Simulation summary

At the r2SCAN level, NaTl-type LiZn (111) (Fd-3m, #227) (7.0 Å thick film) shows a theoretical electronic band gap of 0.00 eV. At the PBE+D3(BJ) level, HfZrTiSe6 (hafnium zirconium titanium selenide) (R3, #146) shows an atomic volume of 23.0 A^3/atom. According to PET-OMat-S+D3(BJ) (machine-learned potential), a neutral S vacancy (site 2 of 7) in W2Mo2S7Se (P3m1) (36-atom cell, from the pure elements) has a defect formation energy of 3.40 eV. At the PBE+U level, ordered SrHf0.5Ti0.5O3 (100) (I4/m, #87) (11.3 Å thick film) shows an ionization potential (IP) of 5.82 eV.